DFT results

With GGA-PBEsol, we obtain for cubic potassium ferrite (keeping the KAlO<sub>2</sub> lattice) a mean NN distance of 2.139 Å and a mean distance between the iron site and the 4 closest atoms of 1.741 Å.
Calculations on Ga4AlN5 [I-4m2] (+0.75% biaxial strain in the (100) plane) with GFN1-xTB (tight binding) yield an E<sub>strain</sub> of 0.891 meV/atom and a mean in-plane stress σ<sub>∥</sub> (positive = tensile) of 1.470 GPa.